According to rev-vdW-DF2, C2H4* → 2 CH2* on Ir(111) has a r‡(C–C), breaking bond of 2.07 Å, a magnitude of the TS imaginary frequency with the slab atoms held fixed of 438 cm-1, a Bader charge on the adsorbate in the transition state (net) of -0.18 e and a zero-point vibrational energy correction to the forward reaction barrier of -0.09 eV.

At the rev-vdW-DF2 level, the reaction CCHCHCC* → CHCC* + CHC* on Ru(10-15) shows a r‡(C–C), breaking bond of 2.06 Å, a magnitude of the TS imaginary frequency with the slab atoms held fixed of 445 cm-1, a Bader charge on the adsorbate in the transition state (net) of -1.47 e and a zero-point vibrational energy correction to the forward reaction barrier of -0.10 eV.

At the rev-vdW-DF2 level, loss of a C atom from CH3C* to the Al-terminated Al3Ta(110) surface, leaving CH3* + C* shows a r‡(C–C), breaking bond of 2.12 Å, a magnitude of the TS imaginary frequency with the slab atoms held fixed of 576 cm-1, a Bader charge on the adsorbate in the transition state (net) of -2.50 e and a zero-point vibrational energy correction to the forward reaction barrier of -0.09 eV.

At the rev-vdW-DF2 level, cyclo[C(CC)CHCHCHCH]_ad → CHCHCHCHCCC_ad on the (110) surface of Mo shows a r‡(C–C), breaking bond of 2.00 Å, a magnitude of the TS imaginary frequency with the slab atoms held fixed of 450 cm-1, a Bader charge on the adsorbate in the transition state (net) of -2.25 e and a zero-point vibrational energy correction to the forward reaction barrier of -0.09 eV.

According to rev-vdW-DF2, the reaction CCC* → C2* + C* on Al-terminated γ-TiAl(110) (remark: the surface itself rearranges; a much lower path may exist) has a r‡(C–C), breaking bond of 1.92 Å, a magnitude of the TS imaginary frequency with the slab atoms held fixed of 325 cm-1, a Bader charge on the adsorbate in the transition state (net) of -4.10 e and a zero-point vibrational energy correction to the forward reaction barrier of -0.06 eV.

At the rev-vdW-DF2 level, CHCHCH* → C2H2* + CH* on Al/Rh-terminated RhAl(110) (remark: the saddle has no imaginary mode on a rigid slab; the barrier may be too low, as DFT didn't follow the whole path) shows a r‡(C–C), breaking bond of 2.36 Å, a Bader charge on the adsorbate in the transition state (net) of -1.74 e and a zero-point vibrational energy correction to the forward reaction barrier of -0.10 eV.

According to rev-vdW-DF2, CHC* dissociation into CH* and C* on Co(0001) has a r‡(C–C), breaking bond of 1.91 Å, a magnitude of the TS imaginary frequency with the slab atoms held fixed of 471 cm-1, a Bader charge on the adsorbate in the transition state (net) of -0.94 e and a zero-point vibrational energy correction to the forward reaction barrier of -0.06 eV.

According to rev-vdW-DF2, CCHC(O)CHCC* dissociation into CCHC(O)CHC* and C* on Rh(211) has a r‡(C–C), breaking bond of 1.96 Å, a magnitude of the TS imaginary frequency with the slab atoms held fixed of 536 cm-1, a Bader charge on the adsorbate in the transition state (net) of -1.10 e and a zero-point vibrational energy correction to the forward reaction barrier of -0.06 eV.

According to rev-vdW-DF2, the reaction chain-C6* → 2 CCC* on Si-terminated tetragonal MoSi2(112) (chain-C6: a chain of bare carbon atoms) has a r‡(C–C), breaking bond of 2.64 Å, a magnitude of the TS imaginary frequency with the slab atoms held fixed of 260 cm-1, a Bader charge on the adsorbate in the transition state (net) of -6.12 e and a zero-point vibrational energy correction to the forward reaction barrier of -0.11 eV.

At the rev-vdW-DF2 level, the reaction CH3C(CH)CH2* → CH3CCH* + CH2* on Cu(111) shows a r‡(C–C), breaking bond of 2.28 Å, a magnitude of the TS imaginary frequency with the slab atoms held fixed of 244 cm-1, a Bader charge on the adsorbate in the transition state (net) of -0.80 e and a zero-point vibrational energy correction to the forward reaction barrier of -0.10 eV.

At the rev-vdW-DF2 level, the reaction cyclo[C(CCH)CCHCHCH]* → cyclo[C(C)CCHCHCH]* + CH* on Al/Ni-terminated NiAl(110) shows a r‡(C–C), breaking bond of 2.19 Å, a magnitude of the TS imaginary frequency with the slab atoms held fixed of 234 cm-1, a Bader charge on the adsorbate in the transition state (net) of -3.11 e and a zero-point vibrational energy correction to the forward reaction barrier of -0.07 eV.

At the rev-vdW-DF2 level, the reaction cyclo[C(CC)CCHCHCH]* → CCHCHCHCCC* on Al/Co-terminated CoAl(110) shows a r‡(C–C), breaking bond of 2.18 Å, a magnitude of the TS imaginary frequency with the slab atoms held fixed of 294 cm-1, a Bader charge on the adsorbate in the transition state (net) of -1.98 e and a zero-point vibrational energy correction to the forward reaction barrier of -0.07 eV.